Computed values

- GaP0.25As0.75/GaP0.0625As0.9375 (substrate: GaAs(001)): HSE06 + SOC conduction band discontinuity ΔE_c (positive if higher in the second layer) -0.0954 eV, valence band discontinuity ΔE_v (positive if higher in the first layer) -0.0565 eV, theoretical band gap of the first layer 1.51 eV, theoretical band gap of the second layer 1.35 eV
- In0.75Ga0.25Sb/InAs0.125P0.0625Sb0.8125 on In0.5Al0.5Sb(001): HSE06 + SOC (remark: a layer has next to no gap) conduction band discontinuity ΔE_c (positive if higher in the second layer) -0.144 eV, valence band discontinuity ΔE_v (positive if higher in the first layer) 0.0837 eV, theoretical band gap of the first layer 0.106 eV, theoretical band gap of the second layer 0.0458 eV
- monoclinic CuAl(001) covered by L21 Co2MnAl(100): r²SCAN+rVV10 interface separation energy 4.81 J/m2, shortest film–substrate distance 2.32 angstrom, contact potential difference Φ(film) − Φ(substrate) 0.360 eV
- P4mm PbTiO3(210) on F-43m GaSb(100), fit 4: r²SCAN+rVV10 with HSE06 band edges valence band discontinuity ΔE_v (positive if higher in the film) -2.19 eV, conduction band discontinuity ΔE_c (positive if higher in the film) 0.0533 eV